NbWMo2Te8 (P-6m2), I substituting for Te (site 4 of 4), 1 in 32; r2SCAN+rVV10; a 3.583 Å; lattice parameter c 28.11 Å; doped-site bond distance d_avg, averaged over the 3 nearest neighbours 2.771 Å; relative change in volume per atom -0.184 %
Mg3S2Se (Cc), neutral selenium-on-magnesium antisite defect (site 1 of 3), 48-atom host supercell, chemical potentials taken from the elemental phases; r2SCAN+rVV10; formation enthalpy 5.02 eV
InCu3Ga4O8 (Pmm2), neutral missing copper atom (site 1 of 3), supercell of 32 atoms; r2SCAN; mean outward relaxation of the nearest neighbours around the defect 0.080 Å; maximum host-atom displacement 0.083 Å
LaCuIn2 (Cmcm); PBEsol; compression modulus 70 GPa
coulsonite (FeV2O4), titanium atom occupying a vanadium lattice site, substituted fraction x = 1/8; HSE06 (remark: doubtful: it includes the strain energy of another functional's geometry); substitution energy -1.04 eV
Ba4TeSeI2 (Cmmm); r2SCAN; a 9.752 Å; lattice parameter b 13.79 Å; lattice parameter c 4.865 Å; theoretical density 5.127 g cm⁻³; mean distance to the closest neighbouring atom 3.398 Å; mean separation ⟨d⟩ between selenium and its 6 closest neighbors 3.352 Å
(101) BaScAs surface (P4/nmm), 15.9 Å slab; optB88-vdW; D(E) averaged from about 0.2 eV below to about 0.2 eV above EF 1.098 states/eV per atom
Hf3Zr3CN3 (Cm), tantalum atom occupying a hafnium lattice site (next to 3 N), substituted fraction x = 1/9; r2SCAN; substitution energy 0.65 eV